formula; symmetry; system; method; result
AlAs₄GaIn₂; Pm; under biaxial strain of +1.5% in the (010) plane; DFT-PBE; "lattice parameter a 6.999 angstrom; cell parameter along the b axis 4.163 angstrom; unit cell dimension c 7.408 angstrom; ρ_calc 4.816 g cm⁻³; mean nearest-neighbour distance 2.548 angstrom; shortest In–X distance (X in the first shell) 2.650 angstrom"
RhSi₃Tb; I4mm; under biaxial strain of +1.5% in the (001) plane; DFT-PBE; "lattice parameter a 4.239 angstrom; unit cell dimension c 9.701 angstrom; ρ_calc 6.594 g cm⁻³; mean nearest-neighbour distance 2.506 angstrom; shortest Si–X distance (X in the first shell) 2.337 angstrom; maximum first-shell Si–neighbour separation r_max 2.568 angstrom"
AlGa₂O₆Sc; P1; under biaxial strain of +1% in the (100) plane; DFT-PBEsol; "lattice parameter a 6.146 angstrom; cell parameter along the b axis 6.393 angstrom; unit cell dimension c 6.718 angstrom; ρ_calc 4.689 g cm⁻³; mean nearest-neighbour distance 1.861 angstrom; shortest Al–X distance (X in the first shell) 1.767 angstrom"
O₉Sr₃Te₂; R3̄c; -; PET-MAD-S 1.6 (machine-learned potential); softest optical mode frequency at q = 0 (negative if unstable) -96.08 cm^-1